With PBEsol, we obtain for a (110)-oriented ordered PbSe<sub>0.5</sub>Te<sub>0.5</sub> surface (No. 99) (thickness t = 6.3 Å) an E<sub>vac</sub> − E<sub>CBM</sub> of 3.58 eV.
Calculations on the (010) surface of TlAlPAs (Pm) (6.2 Å film) with LDA (remark: doubtful: it includes the strain energy of another functional's geometry) yield a surface energy per unit area of 0.68 J m-2.
Calculations on a (010)-oriented CrTiZrN<sub>3</sub> surface (No. 44) (thickness t = 4.4 Å) with PBE yield a DOS near E<sub>F</sub> (about ±0.2 eV) of 0.442 states/eV per atom, a spin polarization near E<sub>F</sub> of -4.29 % and a maximum local spin moment of 2.331 μB.
Calculations on the neutral O vacancy in AgO (No. 131) (supercell of 32 atoms, under oxygen-rich conditions) with PBE+D4 (remark: doubtful: it includes the strain energy of another functional's geometry) yield an E<sub>f</sub> of 0.62 eV.